Compound & Space group & System & experiment & Theory & Remark & Conduction-band effective mass [mₑ] \\
\hline
CK$_2$O$_3$ & No. 11 & - & - & GGA-PBEsol & - & 0.61 \\
Ca$_6$F$_6$O$_2$S & No. 162 & - & - & r²SCAN+D3(BJ)-ATM & - & 0.56 \\
rhombohedral double perovskite Ba$_2$BiO$_6$Ta & - & applied [1$\bar{1}$00]–[0001] shear of +3.6% & - & r²SCAN & - & 0.50 \\
anosovite-type N$_5$Ta$_3$ & - & - & - & DFT-LDA & - & 0.37 \\
O$_2$Si & No. 9 & +1.5% (001) biaxial strain, out-of-plane dimension fixed & O2Si (amorphous): electron mass 0.5 m_e (film, tunnelling effective mass, thermally grown thin oxide, Fowler-Nordheim tunnelling) & HSE & - & 0.58 \\
Ag$_4$Be$_2$GeS$_8$Si & No. 38 & - & - & LAK & - & 0.36 \\
ordered Zr$_{0.75}$Ti$_{0.25}$O$_2$ & No. 215 & at a pressure of 7.5 GPa & - & HSE & doubtful & 2.44 \\
GaNaS$_2$ & No. 122 & at the lattice parameters of AgGaS$_2$ & - & HSE & - & 0.32 \\
CsCuF$_6$ & No. 148 & - & - & AM05 & doubtful: the cell may not be fully relaxed & 3.88 \\
O$_2$Rb$_5$RhTe & No. 123 & - & - & BEEF-vdW & doubtful & 5.05 \\
Ca$_8$H$_8$SeTe$_3$ & No. 12 & - & - & GGA-PBEsol & doubtful & 0.42 \\
C$_{18}$H$_{10}$Cl$_2$ & No. 2 & at a pressure of 4 GPa & - & HSE06+D3(BJ) & doubtful & 3.96 \\